Compound  Symmetry  System  Theory  Remark  Specific surface energy [J m-2]
InAlO3(11-20) surface  R3c, rhombohedral  thickness t = 10.3 Å  MACE-MPA-0 (machine-learned potential)  -  1.24
CrFeTe2(10-10) surface  P-3m1, trigonal  thickness t = 13.9 Å  SevenNet-l3i5 (machine-learned potential)  -  0.38
hexagonal Na3Bi(10-10) surface  P6_3/mmc, hexagonal  thickness t = 9.4 Å  LAK  doubtful: it includes the strain energy of another functional's geometry  0.59
vacancy-ordered double perovskite Cs2SnCl6(110) surface  -  thickness t = 3.7 Å  vdW-DF-cx  doubtful: it includes the strain energy of another functional's geometry  0.24
CoTe(11-20) surface  P6_3/mmc, hexagonal  thickness t = 5.9 Å  DFT (PBEsol)  doubtful: it includes the strain energy of another functional's geometry  0.91
S(001) surface  Cmmm, orthorhombic  thickness t = 10.3 Å  DFT (r2SCAN)  doubtful: it includes the strain energy of another functional's geometry  -0.03
SnGe2SeTe2(11-20) surface  P3m1, trigonal  thickness t = 8.4 Å  DFT (PBEsol)  -  0.30
Hf2Ti2CN3(11-20) surface  R-3m, rhombohedral  thickness t = 7.8 Å  optB88-vdW  doubtful: it includes the strain energy of another functional's geometry  3.16
orthorhombic perovskite CaRuO3(100) surface  -  thickness t = 11.1 Å  DFT (PBE)  doubtful: it includes the strain energy of another functional's geometry  1.25
ScCd3(0001) surface  P6_3/mmc, hexagonal  thickness t = 9.6 Å  optB86b-vdW  doubtful: it includes the strain energy of another functional's geometry  1.02
Pt2Mo-type VNi2  Immm  (100) surface, 5.1 Å film  PET-OMAD-S (machine-learned potential)  -  2.96
Ru2Pt(001) surface  Immm, orthorhombic  thickness t = 8.2 Å  PET-MAD-S 1.6 (machine-learned potential)  -  3.20
TiMoN(100) surface  I-4m2, tetragonal  thickness t = 4.2 Å  DFT-LDA  doubtful: it includes the strain energy of another functional's geometry  2.29
Pt2GeSi  Pmma  (100) surface, 7.5 Å film  PET-OMAD-S (machine-learned potential)  -  0.72
Ru4CoNiAl6(010) surface  Cmmm, orthorhombic  thickness t = 12.4 Å  DFT (PBEsol)  -  2.48
LaYO3  P21/m  (010) surface, 7.5 Å film  DFT (r2SCAN)  doubtful: it includes the strain energy of another functional's geometry  1.24